| Formula | Symmetry | Method | Remark | Result |
|---|---|---|---|---|
| Nb2Mg3O8 | R-3m, no. 166 | HSE06+BSE | - | binding energy of the lowest direct exciton 2.045 eV; energy of the lowest bright exciton 4.496 eV; refractive index at 589 nm with excitons 1.927 |
| Mn2CaSb2 | P21/m, no. 11 | MS0 | doubtful: it includes the strain energy of another functional's geometry | formation energy -0.32 eV/atom |
| Cd2AgCuBa2S5 | Cm, no. 8 | HSE | - | mean distance from Cu to its 3 nearest neighbours 2.320 Å; mean distance from Ag to its 3 nearest neighbours 2.511 Å |
| InAl5N4As2 | R3 | TM | - | calculated smallest direct gap 1.568 eV |
| SnLa3O | Pm-3m, no. 221 | AM05 | - | lowest optical phonon at the zone centre (negative if imaginary) 98.10 cm⁻¹ |
| manganese thiochromite | P-1, no. 2 | GGA-PBEsol | - | formation energy -0.71 eV/atom |
| Bi4Al3In | Cm, no. 8 | GGA-PBEsol | - | shear modulus (Hill average) 19.71 GPa; Young's modulus (Hill average) 50.97 GPa; Poisson's ratio (Hill average) 0.293; longitudinal speed of sound in a polycrystal 3.240 km/s; transverse speed of sound in a polycrystal 1.753 km/s; elastic Debye temperature 180.9 K |
| ZrLiAg | P4/nmm | r²SCAN | - | density 6.041 g/cm³; mean distance to the nearest neighbour 2.771 Å; lattice constant a 3.220 Å; lattice constant c 10.92 Å; mean distance from the Li site to its 14 nearest neighbours 3.112 Å |
| Au2Cs3Cl | Immm, no. 71 | r2SCAN+D3(BJ) | doubtful: it includes the strain energy of another functional's geometry | formation energy -0.93 eV/atom |
| TiZr3S8 | P1, no. 1 | PET-OMAD-S (machine-learned potential) | - | formation energy -1.48 eV/atom |
| NiPd3Mn4 | P4/mmm, no. 123 | r²SCAN | without LO-TO splitting | highest zone-center phonon frequency 250 cm-1 |
| Ag2SrGeS2Se2 | C2, no. 5 | PET-OMat-S (machine-learned potential) | - | shear modulus (Hill average) 12.40 GPa; Young's modulus (Hill average) 33.06 GPa; Poisson's ratio (Hill average) 0.333; longitudinal speed of sound in a polycrystal 3.155 km/s; transverse speed of sound in a polycrystal 1.577 km/s; elastic Debye temperature 180.4 K |